DFT-r2SCAN predicts that Ir₂Sn₂SeS [Pc] ((2+2) SL) (remark: doubtful) has a hole mass (harmonic mean over directions) of 0.334 m_e.
DFT (LDA) predicts that MoFePt₂ [P4/mmm] has a net magnetic moment of 0.79 μB/atom.
DFT-PBEsol predicts that Pb2SeS [P4/mmm] (3 + 3 superlattice) (remark: doubtful: the k-mesh, or the interpolation on it, may be too coarse) has a density of 8.080 g/cm³, a mean distance to the nearest neighbour of 2.945 Å, a lattice constant a of 4.264 Å, a lattice constant c of 17.81 Å, a mean distance from Se to its 6 nearest neighbours of 3.018 Å and a mean distance from S to its 6 nearest neighbours of 2.983 Å.
DFT-r2SCAN predicts that Ag₂AlFeCl₆I₂ [P1] ((1+1) SL) has a volume of 31.6 Å³/atom.
PET-OMat-S (machine-learned potential) gives MnCo₂ [Fmmm] a volume of 11.3 Å³/atom.
OFR2 predicts that Hf₂CoIrNi₂Si₆ [R3m] ((1+1) SL) has a computed band gap of 0.00 eV.
DFT-HSE06 gives HfFeZn₂Ag₂ [Imm2] ((1+1) SL) a net magnetic moment of 0.34 μB/atom.
MS-B86bl gives YCu₂Ni₂In [Imm2] ((1+1) SL) a computed band gap of 0.00 eV.
DFT-r2SCAN gives YSeS [Pmmm] ((1+1) SL) a volume of 24.2 Å³/atom.
RPA@r²SCAN predicts that Sc₂AlGaN₄ [Pm] ((1+1) SL) (remark: doubtful: it includes the strain energy of another functional's geometry) has a formation energy of -1.37 eV/atom.
DFT-r2SCAN predicts that TaRhAu [I4mm] has a lattice constant a of 3.367 Å, a lattice constant c of 8.648 Å, a density of 16.29 g/cm³, a mean distance to the nearest neighbour of 2.710 Å and a mean distance from Au to its 10 nearest neighbours of 2.827 Å.
SOGGA predicts that La₂AuZnSiGe [P6̄m2] ((1+1) SL) has a formation energy of -0.79 eV/atom.